According to PBEsol, K2PdF3Br in Amm2 has a Hill-averaged shear modulus GH of 10.15 GPa, a polycrystalline Young's modulus (Hill) of 26.32 GPa, a Poisson's ratio (Hill) of 0.297, a vL (polycrystal) of 3.035 km s⁻¹ and an isotropic aggregate VS of 1.631 km s⁻¹.

According to MACE-MPA-0 (machine-learned potential), Rh3Cu2Ag2 in No. 63 has a Hill-averaged shear modulus GH of 51.34 GPa, a polycrystalline Young's modulus (Hill) of 136.0 GPa, a maximum zone-centre phonon frequency ω_max of the modelled cell of 190.3 cm^-1, a formation energy referenced to the I4/mmm phases of Rh3Cu4 and Rh3Ag4 of 44.23 meV per atom, a Poisson's ratio (Hill) of 0.325 and a vL (polycrystal) of 4.349 km s⁻¹.

At the SevenNet-l3i5 (machine-learned potential) level, MoRu3 in No. 194 shows a Hill-averaged shear modulus GH of 74.19 GPa, a polycrystalline Young's modulus (Hill) of 205.9 GPa, an elastic tensor component C11 of 399.9 GPa, an elastic tensor component C12 of 260.5 GPa, an elastic tensor component C13 of 234.2 GPa and an elastic tensor component C33 of 487.0 GPa.

According to PET-OMAD-S (machine-learned potential), Pd2Au2Zn in Fmmm has a Hill-averaged shear modulus GH of 44.03 GPa, a polycrystalline Young's modulus (Hill) of 121.4 GPa, an elastic tensor component C11 of 211.9 GPa, an elastic tensor component C12 of 131.3 GPa, an elastic tensor component C13 of 155.5 GPa and an elastic tensor component C33 of 193.9 GPa.

According to PBEsol, Sc3InAl4N8 in No. 6 has a Hill-averaged shear modulus GH of 65.27 GPa, a polycrystalline Young's modulus (Hill) of 173.3 GPa and a Poisson's ratio (Hill) of 0.327.

At the MACE-MPA-0 (machine-learned potential) level, KYSiSe4 in No. 4 shows a Hill-averaged shear modulus GH of 12.30 GPa, a polycrystalline Young's modulus (Hill) of 31.15 GPa, a maximum zone-centre phonon frequency ω_max of the modelled cell of 428.4 cm^-1, a Poisson's ratio (Hill) of 0.266, a vL (polycrystal) of 3.173 km s⁻¹ and an isotropic aggregate VS of 1.791 km s⁻¹.

According to PET-OMat-S (machine-learned potential), LaIrCoP2 in No. 119 has a Hill-averaged shear modulus GH of 29.38 GPa, a polycrystalline Young's modulus (Hill) of 81.31 GPa, an elastic tensor component C11 of 221.1 GPa, an elastic tensor component C12 of 92.32 GPa, an elastic tensor component C13 of 84.92 GPa and an elastic tensor component C33 of 128.4 GPa.

At the PET-MAD-S 1.6 (machine-learned potential) level, Ra2LuSbO6 in No. 225 shows a Hill-averaged shear modulus GH of 85.83 GPa, a polycrystalline Young's modulus (Hill) of 208.2 GPa, an elastic tensor component C11 of 244.3 GPa, an elastic tensor component C12 of 58.94 GPa, an elastic tensor component C44 of 81.54 GPa and a Poisson's ratio (Hill) of 0.213.

According to r2SCAN, TaMnCoGa in No. 216 has a Hill-averaged shear modulus GH of 132.3 GPa, a polycrystalline Young's modulus (Hill) of 333.9 GPa, an elastic tensor component C11 of 389.9 GPa, an elastic tensor component C12 of 155.3 GPa, an elastic tensor component C44 of 143.4 GPa and a Poisson's ratio (Hill) of 0.262.

According to PET-OMat-S (machine-learned potential), NiAuSn4 in No. 123 has a Hill-averaged shear modulus GH of 12.63 GPa, a polycrystalline Young's modulus (Hill) of 35.67 GPa, an elastic tensor component C11 of 88.66 GPa, an elastic tensor component C12 of 63.89 GPa, an elastic tensor component C13 of 53.09 GPa and an elastic tensor component C33 of 93.46 GPa.

At the PET-OMat-S+D3(BJ) (machine-learned potential) level, Cd3Zn2S3Te2 in No. 119 shows a Hill-averaged shear modulus GH of 17.74 GPa, a polycrystalline Young's modulus (Hill) of 47.94 GPa, an elastic tensor component C11 of 87.75 GPa, an elastic tensor component C12 of 28.40 GPa, an elastic tensor component C13 of 45.92 GPa and an elastic tensor component C33 of 68.12 GPa.

According to MACE-MPA-0 (machine-learned potential), Ti3MoCo2 in No. 123 has a Hill-averaged shear modulus GH of 47.49 GPa, a polycrystalline Young's modulus (Hill) of 130.0 GPa, an elastic tensor component C11 of 245.9 GPa, an elastic tensor component C12 of 139.4 GPa, an elastic tensor component C13 of 117.7 GPa and an elastic tensor component C33 of 242.5 GPa.

At the GFN1-xTB (tight binding) level, GaAl2P2As in No. 119 shows a Hill-averaged shear modulus GH of 34.69 GPa, a polycrystalline Young's modulus (Hill) of 89.02 GPa, an elastic tensor component C11 of 122.2 GPa, an elastic tensor component C12 of 30.07 GPa, an elastic tensor component C13 of 52.94 GPa and an elastic tensor component C33 of 98.91 GPa.

According to MACE-MPA-0 (machine-learned potential), Na2CuCl3 in I4/mmm has a Hill-averaged shear modulus GH of 12.51 GPa, a polycrystalline Young's modulus (Hill) of 32.24 GPa, a Poisson's ratio (Hill) of 0.289, a vL (polycrystal) of 3.837 km s⁻¹, an isotropic aggregate VS of 2.092 km s⁻¹ and a ΘD (elastic) of 252.2 K.

At the SOGGA level, Pt2AgS3 in P-3m1 shows a Hill-averaged shear modulus GH of 26.39 GPa, a polycrystalline Young's modulus (Hill) of 71.31 GPa, an elastic tensor component C11 of 146.0 GPa, an elastic tensor component C12 of 66.04 GPa, an elastic tensor component C13 of 58.47 GPa and an elastic tensor component C33 of 88.11 GPa.

At the MACE-MPA-0 (machine-learned potential) level, ordered LaSe0.5S1.5 in No. 7 shows a Hill-averaged shear modulus GH of 36.32 GPa, a polycrystalline Young's modulus (Hill) of 93.30 GPa, a maximum zone-centre phonon frequency ω_max of the modelled cell of 292.2 cm^-1, a formation energy referenced to the P21/c phases of LaSe2 and LaS2 of -0.691 meV per atom, a Poisson's ratio (Hill) of 0.284 and a vL (polycrystal) of 4.788 km s⁻¹.

According to PET-OMat-S (machine-learned potential), Ag3Cu2 in P4/mmm has a Hill-averaged shear modulus GH of 24.27 GPa, a polycrystalline Young's modulus (Hill) of 67.47 GPa, an elastic tensor component C11 of 132.7 GPa, an elastic tensor component C12 of 74.16 GPa, an elastic tensor component C13 of 98.75 GPa and an elastic tensor component C33 of 110.6 GPa.

At the MACE-MPA-0 (machine-learned potential) level, InAuAs2 in No. 12 shows a Hill-averaged shear modulus GH of 18.15 GPa, a polycrystalline Young's modulus (Hill) of 48.11 GPa, a Poisson's ratio (Hill) of 0.326, a vL (polycrystal) of 2.923 km s⁻¹, an isotropic aggregate VS of 1.487 km s⁻¹ and a ΘD (elastic) of 173.6 K.

According to PBEsol, SrOs2O6 in No. 162 has a Hill-averaged shear modulus GH of 35.74 GPa, a polycrystalline Young's modulus (Hill) of 95.85 GPa, an elastic tensor component C11 of 207.7 GPa, an elastic tensor component C12 of 138.6 GPa, an elastic tensor component C13 of 64.78 GPa and an elastic tensor component C33 of 89.57 GPa.

According to SevenNet-l3i5 (machine-learned potential), WNi5PtCu5 in Cm has a Hill-averaged shear modulus GH of 57.68 GPa, a polycrystalline Young's modulus (Hill) of 156.9 GPa, a maximum zone-centre phonon frequency ω_max of the modelled cell of 242.9 cm^-1, a formation energy referenced to the Cmmm phases of WPt6Cu5 and WNi6Cu5 of -11.23 meV per atom, a Poisson's ratio (Hill) of 0.361 and a vL (polycrystal) of 4.836 km s⁻¹.

According to SevenNet-l3i5 (machine-learned potential), CdZn2HgTe4 in I-4 has a Hill-averaged shear modulus GH of 15.25 GPa, a polycrystalline Young's modulus (Hill) of 40.45 GPa, an elastic tensor component C11 of 50.47 GPa, an elastic tensor component C12 of 32.96 GPa, an elastic tensor component C13 of 33.02 GPa and an elastic tensor component C33 of 49.90 GPa.

According to PET-OMAD-S (machine-learned potential), YScIn2N4 in No. 12 has a Hill-averaged shear modulus GH of 101.4 GPa, a polycrystalline Young's modulus (Hill) of 254.4 GPa and a Poisson's ratio (Hill) of 0.254.

According to PBEsol, Ba2MgAu6Si in R-3m has a Hill-averaged shear modulus GH of 20.61 GPa, a polycrystalline Young's modulus (Hill) of 56.32 GPa, an elastic tensor component C11 of 115.0 GPa, an elastic tensor component C12 of 54.33 GPa, an elastic tensor component C13 of 54.00 GPa and an elastic tensor component C33 of 84.38 GPa.

At the PET-MAD-S 1.6+D3(BJ) (machine-learned potential) level, HfZrSn2S8 in No. 12 shows a Hill-averaged shear modulus GH of 27.86 GPa, a polycrystalline Young's modulus (Hill) of 69.32 GPa, a maximum zone-centre phonon frequency ω_max of the modelled cell of 335.8 cm^-1, a formation energy referenced to the Imma phases of ZrSnS4 and HfSnS4 of -1.125 meV per atom, a Poisson's ratio (Hill) of 0.244 and a vL (polycrystal) of 4.243 km s⁻¹.